First-principles data

compound  space group  theory  Eliashberg coupling constant λ  Σλ_ν/λ for the three lowest phonon branches (ν = 1–3) [%]  superconducting critical temperature Tc [K]  anisotropic Tc [K]  McMillan Tc [K]  Tc (Allen-Dynes) [K]
Ti15Si9C  No. 186  GGA-PBEsol  0.36  7  0.17  0.24  0.20  0.20